Calculated properties

compound	case	functional	remark	energy change on filling the oxygen vacancy from ½N2 (charge +2 before and -1 after, Fermi level at the conduction band edge, negative if favourable) [eV]
one N atom replacing one O atom in amorphous In-Ga oxide (In:Ga atomic ratio 1:2)	mean over sites	DFT (r2SCAN)	a learned potential made the glass; not checked against measurements, and a related check on crystals missed	-0.06